Calculated properties

We ran LDA on ordered AgInZrTe2.5Se0.5 (Pm) (remark: doubtful: it includes the strain energy of another functional's geometry) and found that its mixing enthalpy with respect to P21/m AgInZrTe3 and P21/m AgInZrSe3 is 4.631 meV/atom.